ZnPb₂F₆ [I4/mmm], at p = 2.5 GPa
functional: rVV10
change in volume: -3.091 %